Simulation summary

r²SCAN predicts that AlPtCa₂O₆ [P2₁/c] has an rms atomic displacement of calcium per Cartesian direction at 298 K of 0.078 Å, an rms atomic displacement of platinum per Cartesian direction at 298 K of 0.048 Å, an rms atomic displacement of aluminum per Cartesian direction at 298 K of 0.061 Å and an rms atomic displacement of oxygen per Cartesian direction at 298 K of 0.075 Å. r2SCAN+U predicts that FeGe(BO3)2 [P-1] has an rms atomic displacement of iron per Cartesian direction at 298 K of 0.069 Å, an rms atomic displacement of germanium per Cartesian direction at 298 K of 0.055 Å, an rms atomic displacement of boron per Cartesian direction at 298 K of 0.065 Å and an rms atomic displacement of oxygen per Cartesian direction at 298 K of 0.069 Å. r²SCAN predicts that MnNaAs [P4/nmm] has an rms atomic displacement of sodium per Cartesian direction at 298 K of 0.136 Å, an rms atomic displacement of manganese per Cartesian direction at 298 K of 0.095 Å and an rms atomic displacement of arsenic per Cartesian direction at 298 K of 0.093 Å. r2SCAN+rVV10 predicts that HgAg₂SI₂ [Cmc2₁] has an rms atomic displacement of silver per Cartesian direction at 298 K of 0.247 Å, an rms atomic displacement of mercury per Cartesian direction at 298 K of 0.187 Å, an rms atomic displacement of sulfur per Cartesian direction at 298 K of 0.177 Å and an rms atomic displacement of iodine per Cartesian direction at 298 K of 0.191 Å. r²SCAN gives m-VLaO₄ an rms atomic displacement of lanthanum per Cartesian direction at 298 K of 0.079 Å, an rms atomic displacement of vanadium per Cartesian direction at 298 K of 0.073 Å and an rms atomic displacement of oxygen per Cartesian direction at 298 K of 0.104 Å. r²SCAN predicts that B₆O [Cmcm] has an rms atomic displacement of boron per Cartesian direction at 298 K of 0.054 Å and an rms atomic displacement of oxygen per Cartesian direction at 298 K of 0.055 Å. r²SCAN predicts that V₂S₃ [P1̄] has an rms atomic displacement of vanadium per Cartesian direction at 298 K of 0.089 Å and an rms atomic displacement of sulfur per Cartesian direction at 298 K of 0.081 Å. r2SCAN+U predicts that Co2P2O7 [P21/c] has an rms atomic displacement of cobalt per Cartesian direction at 298 K of 0.085 Å, an rms atomic displacement of phosphorus per Cartesian direction at 298 K of 0.068 Å and an rms atomic displacement of oxygen per Cartesian direction at 298 K of 0.099 Å. r²SCAN gives Ba4InTaO8 [Cmmm] an rms atomic displacement of barium per Cartesian direction at 298 K of 0.085 Å, an rms atomic displacement of indium per Cartesian direction at 298 K of 0.062 Å, an rms atomic displacement of tantalum per Cartesian direction at 298 K of 0.060 Å and an rms atomic displacement of oxygen per Cartesian direction at 298 K of 0.101 Å. r²SCAN gives Cs2NaGaF6 [R-3m] an rms atomic displacement of cesium per Cartesian direction at 298 K of 0.124 Å, an rms atomic displacement of sodium per Cartesian direction at 298 K of 0.114 Å, an rms atomic displacement of gallium per Cartesian direction at 298 K of 0.093 Å and an rms atomic displacement of fluorine per Cartesian direction at 298 K of 0.128 Å. r2SCAN+rVV10 gives CrGeTe₃ [R3̄] an rms atomic displacement of chromium per Cartesian direction at 298 K of 0.102 Å, an rms atomic displacement of germanium per Cartesian direction at 298 K of 0.109 Å and an rms atomic displacement of tellurium per Cartesian direction at 298 K of 0.106 Å. r2SCAN+rVV10 gives PbI₂O₆ [Pbcn] an rms atomic displacement of lead per Cartesian direction at 298 K of 0.114 Å, an rms atomic displacement of iodine per Cartesian direction at 298 K of 0.087 Å and an rms atomic displacement of oxygen per Cartesian direction at 298 K of 0.117 Å. r²SCAN gives PdCa₃ [Pnma] an rms atomic displacement of calcium per Cartesian direction at 298 K of 0.133 Å and an rms atomic displacement of palladium per Cartesian direction at 298 K of 0.153 Å. r²SCAN predicts that ScGdO₃ [R3̄] has an rms atomic displacement of gadolinium per Cartesian direction at 298 K of 0.072 Å, an rms atomic displacement of scandium per Cartesian direction at 298 K of 0.067 Å and an rms atomic displacement of oxygen per Cartesian direction at 298 K of 0.081 Å. r²SCAN predicts that AlBiCa₂O₆ [P2₁/c] has an rms atomic displacement of calcium per Cartesian direction at 298 K of 0.080 Å, an rms atomic displacement of bismuth per Cartesian direction at 298 K of 0.054 Å, an rms atomic displacement of aluminum per Cartesian direction at 298 K of 0.063 Å and an rms atomic displacement of oxygen per Cartesian direction at 298 K of 0.080 Å. r²SCAN predicts that BiPdDy [F4̄3m] has an rms atomic displacement of dysprosium per Cartesian direction at 298 K of 0.080 Å, an rms atomic displacement of palladium per Cartesian direction at 298 K of 0.089 Å and an rms atomic displacement of bismuth per Cartesian direction at 298 K of 0.078 Å. r²SCAN gives K2ReH9 [P-62m] an rms atomic displacement of potassium per Cartesian direction at 298 K of 0.165 Å, an rms atomic displacement of rhenium per Cartesian direction at 298 K of 0.127 Å and an rms atomic displacement of hydrogen per Cartesian direction at 298 K of 0.207 Å. r²SCAN gives L12 Ni₃Si an rms atomic displacement of nickel per Cartesian direction at 298 K of 0.067 Å and an rms atomic displacement of silicon per Cartesian direction at 298 K of 0.069 Å. r2SCAN+rVV10 gives ScSbSe₃ [P2₁/m] an rms atomic displacement of scandium per Cartesian direction at 298 K of 0.099 Å, an rms atomic displacement of antimony per Cartesian direction at 298 K of 0.107 Å and an rms atomic displacement of selenium per Cartesian direction at 298 K of 0.101 Å. r²SCAN predicts that 6H-perovskite Ru₂GdBa₃O₉ has an rms atomic displacement of barium per Cartesian direction at 298 K of 0.097 Å, an rms atomic displacement of gadolinium per Cartesian direction at 298 K of 0.063 Å, an rms atomic displacement of ruthenium per Cartesian direction at 298 K of 0.060 Å and an rms atomic displacement of oxygen per Cartesian direction at 298 K of 0.103 Å. r²SCAN predicts that β-ThNa₂F₆ has an rms atomic displacement of sodium per Cartesian direction at 298 K of 0.162 Å, an rms atomic displacement of thorium per Cartesian direction at 298 K of 0.085 Å and an rms atomic displacement of fluorine per Cartesian direction at 298 K of 0.127 Å. r2SCAN+U gives SnHfMnO₆ [P4₂nm] an rms atomic displacement of manganese per Cartesian direction at 298 K of 0.052 Å, an rms atomic displacement of hafnium per Cartesian direction at 298 K of 0.059 Å, an rms atomic displacement of tin per Cartesian direction at 298 K of 0.055 Å and an rms atomic displacement of oxygen per Cartesian direction at 298 K of 0.072 Å. r²SCAN predicts that IrSc₂BiO₈ [Cmmm] has an rms atomic displacement of bismuth per Cartesian direction at 298 K of 0.061 Å, an rms atomic displacement of scandium per Cartesian direction at 298 K of 0.067 Å, an rms atomic displacement of iridium per Cartesian direction at 298 K of 0.051 Å and an rms atomic displacement of oxygen per Cartesian direction at 298 K of 0.080 Å. r²SCAN predicts that PdZnSrF₆ [P312] has an rms atomic displacement of strontium per Cartesian direction at 298 K of 0.100 Å, an rms atomic displacement of zinc per Cartesian direction at 298 K of 0.104 Å, an rms atomic displacement of palladium per Cartesian direction at 298 K of 0.099 Å and an rms atomic displacement of fluorine per Cartesian direction at 298 K of 0.137 Å. r2SCAN+rVV10 gives RbUBr6 [R-3] an rms atomic displacement of rubidium per Cartesian direction at 298 K of 0.247 Å, an rms atomic displacement of uranium per Cartesian direction at 298 K of 0.136 Å and an rms atomic displacement of bromine per Cartesian direction at 298 K of 0.184 Å. r2SCAN+rVV10 predicts that CdTe [P6422] has an rms atomic displacement of cadmium per Cartesian direction at 298 K of 0.165 Å and an rms atomic displacement of tellurium per Cartesian direction at 298 K of 0.126 Å. r²SCAN gives CuAuF6 [R-3] an rms atomic displacement of copper per Cartesian direction at 298 K of 0.085 Å, an rms atomic displacement of gold per Cartesian direction at 298 K of 0.082 Å and an rms atomic displacement of fluorine per Cartesian direction at 298 K of 0.121 Å. r²SCAN gives π-phase Al₉FeMg₃Si₅ an rms atomic displacement of magnesium per Cartesian direction at 298 K of 0.108 Å, an rms atomic displacement of iron per Cartesian direction at 298 K of 0.061 Å, an rms atomic displacement of aluminum per Cartesian direction at 298 K of 0.100 Å and an rms atomic displacement of silicon per Cartesian direction at 298 K of 0.085 Å. r2SCAN+U predicts that Ti₂MnZnO₆ [R3] has an rms atomic displacement of zinc per Cartesian direction at 298 K of 0.083 Å, an rms atomic displacement of manganese per Cartesian direction at 298 K of 0.076 Å, an rms atomic displacement of titanium per Cartesian direction at 298 K of 0.066 Å and an rms atomic displacement of oxygen per Cartesian direction at 298 K of 0.076 Å. r²SCAN gives Y2CS [R-3m] an rms atomic displacement of yttrium per Cartesian direction at 298 K of 0.066 Å, an rms atomic displacement of carbon per Cartesian direction at 298 K of 0.078 Å and an rms atomic displacement of sulfur per Cartesian direction at 298 K of 0.071 Å. r²SCAN gives L12 Ni₃Ge an rms atomic displacement of nickel per Cartesian direction at 298 K of 0.070 Å and an rms atomic displacement of germanium per Cartesian direction at 298 K of 0.067 Å. r2SCAN+rVV10 gives SnSeS [P63mc] an rms atomic displacement of tin per Cartesian direction at 298 K of 0.110 Å, an rms atomic displacement of selenium per Cartesian direction at 298 K of 0.109 Å and an rms atomic displacement of sulfur per Cartesian direction at 298 K of 0.108 Å.